Calculated properties

1. TS for the homogeneous vapor-phase exchange of ligands that converts HfCl4 and GeH4 into HfHCl3 and GeH3Cl, on the S = 0 spin surface: ωB97X-D3(BJ) r(Hf–Cl) for the bond being broken 2.58 angstrom, Mayer bond order for the Hf-Cl bond being cleaved 0.52, r(Ge–H) for the bond being broken 1.88 angstrom, Mayer bond order for the Ge-H bond being cleaved 0.35, incipient Hf–H bond distance 1.91 angstrom, Mayer's bond order for the nascent hafnium-hydrogen bond 0.55